Simulation summary

With r2SCAN, we obtain for Mg2ZrPt3 (P-3m1, #164) a lattice parameter along the a axis of 4.573 angstrom and a length of lattice vector c of 11.14 angstrom.

With DSH, we obtain for a rhenium-for-gallium substitution in InGaO3 II (1/6 substitution) (remark: doubtful) a calculated maximum bandgap in the neighbourhood of the Fermi energy of 1.433 eV and a net μ_spin per cell of 3.998 μB. Experiment gives undoped InGaO3 (β-Ga2O3 type, C2/m) a band gap of 3.3 eV (approximate).

With PET-OMat-S (machine-learned potential), we obtain for Fe2CoNiGe8 (Immm, #71) an arithmetic mean of the Voigt and Reuss shear moduli of 51.58 GPa, a VRH Young's modulus of 133.2 GPa, a maximum zone-centre phonon frequency ω_max of the modelled cell of 334.1 cm^-1, an alloy formation enthalpy from the Cmmm parent compounds FeCoGe4 and FeNiGe4 of 0.324 meV atom⁻¹, an isotropic Poisson ratio (VRH) of 0.291 and a longitudinal sound velocity vl (polycrystalline) of 5.174 km s⁻¹.

With r2SCAN, we obtain for a (110)-oriented slab of CaLa (approximately 10 Å thick, {100} in cubic notation, with strontium replacing the outermost calcium) an E_vac − EF of 2.68 eV.

Calculations on a cobalt-for-ruthenium substitution (site 2 of 2) in Ru2Si (Pnma, #62) (1/16 substitution) with r2SCAN yield a density of electronic states g(E) within roughly 0.4 eV on either side of the Fermi level of 0.756 states/eV per atom.

Calculations on the (010) surface of BaZnIn (C2/m) (7.5 Å film) with LDA (remark: doubtful: it includes the strain energy of another functional's geometry) yield a surface energy σ of 0.89 J m-2.

With rev-vdW-DF2, we obtain for a (11-20)-oriented slab of Y3C2 (t ≈ 7 Å, outermost Y atoms replaced with Lu) a density of electronic states g(E) within roughly 0.2 eV on either side of the Fermi level of 0.405 states/eV per atom.

Calculations on the (11-20) surface of CuHfNS (R-3m) (3.6 Å film) with r2SCAN+D3(BJ)-ATM yield an ionization energy of 5.24 eV.

With r2SCAN+rVV10, we obtain for Cd substituting for Rh in WRh3 (P63/mmc) (1 in 18) a substitution energy E_sub of 1.64 eV.

Calculations on a neutral oxygen interstitial defect in Ba2CaAu3Sn4 (P-4m2, #115) (30 atoms per supercell) with WC yield a density of electronic states g(E) within roughly 0.4 eV on either side of the Fermi level of 0.457 states/eV per atom.

With WC, we obtain for a tin-for-aluminum substitution in LuIrAl (P-62m, #189) (16.7% Sn substitution) a density of electronic states g(E) within roughly 0.4 eV on either side of the Fermi level of 0.602 states/eV per atom.

Calculations on a neutral Re-on-S antisite (site 2 of 4) in TaNb2ReS8 (Imm2) (24-atom cell, from the pure elements) with rVV10 yield a defect formation enthalpy ΔHf of 4.55 eV.